First-principles data

DFT (r2SCAN) gives HfCrAs (P31m) an average DOS within approximately ±0.4 eV of the Fermi level of 0.747 states/eV per atom.